Simulation summary

Compound; System; Theory; Au partial atomic charge (IAO) [e]; Σq_IAO over the NO3 ligand [e]; Average IAO charge per water ligand [e]; IAO charge on the hydroxide ligand [e]; max q_IAO(H) [e]
[Au(NO3)(OH)(H2O)2]⁺(aq); "square planar, singlet, ligand bound by 1 O; ligand, in any protonation state: nitrate"; ωB97M-V/SMD//B3LYP-D4 with no outer waters; 1.52; -0.59; 0.25; -0.42; 0.470